DFT results

r2SCAN run on NiPt [P2/m, #10] finished: J_s = 0.52 T, electron spin polarisation at ε_F = -44 %; vs observed: NiPt (disordered, Fm-3m): saturation moment per atom 0.25 μB (disordered, vibrating sample magnetometer)
r2SCAN run on Sc6RuAs2 [P-62m, #189] finished: J_s = 0.054 T, electron spin polarisation at ε_F = 44 %
r2SCAN+U run on TlPu2F8 [C2/m] finished: J_s = 0.61 T, electron spin polarisation at ε_F = 100 %
r2SCAN+U run on Ag2PbNpBr8 [P-1, #2] finished: J_s = 0.086 T
r2SCAN+U+rVV10 run on CuMn5O12 [C2/m] finished: J_s = 0.87 T
r2SCAN run on Na3AgPu2S6 [C2/m, #12] finished: J_s = 0.35 T
r2SCAN+U run on NiVO4 [Cm] finished: J_s = 0.20 T
r2SCAN run on Gd3Lu13O24 [C2, #5] finished: J_s = 0.14 T
r2SCAN run on Ni15PdAl4 [P4/mmm, #123] finished: J_s = 0.32 T, electron spin polarisation at ε_F = -50 %
r2SCAN run on La5IrGe2 [Pnma] finished: J_s = 0.009 T, electron spin polarisation at ε_F = -2 %
r2SCAN+rVV10 run on RbCr2Se4 [C2/m, #12] finished: J_s = 0.34 T, electron spin polarisation at ε_F = 67 %
r2SCAN run on La12In3Sn [P4/mmm, #123] finished: J_s = 0.076 T, electron spin polarisation at ε_F = 5 %
r2SCAN run on Fe7Al [I4/mmm, #139] finished: J_s = 2.16 T, electron spin polarisation at ε_F = -27 %
r2SCAN run on La3Sn2 [P4/mbm] finished: J_s = 0.061 T, electron spin polarisation at ε_F = 20 %
r2SCAN run on Zr5Bi [P-62m, #189] finished: J_s = 0.010 T, electron spin polarisation at ε_F = -1 %
r2SCAN run on Li2PuF6 [P-31m, #162] finished: J_s = 0.44 T